Calculations on Ta3Mo2Ir (space group No. 65) with r2SCAN yield a field gradient Vzz (Mo) of -4.68 ×10²¹ V/m², a field gradient's asymmetry (Mo) of 0.02, a quadrupole coupling size (Mo) of 2.49 MHz and a highest NQR line (Mo) of 0.747 MHz.

Calculations on Y4CO3 (space group No. 13) with r2SCAN yield a field gradient Vzz (C) of 0.14 ×10²¹ V/m² and a field gradient's asymmetry (C) of 0.67.